Computed values

At the r2SCAN meta-GGA level, a freestanding sheet of Mg2Sb2Se5S (remark: doubtful: it includes the strain energy of another functional's geometry) shows a mixing energy relative to isostructural MgSbSe3 and MgSbS3 sheets of 0.502 meV per atom.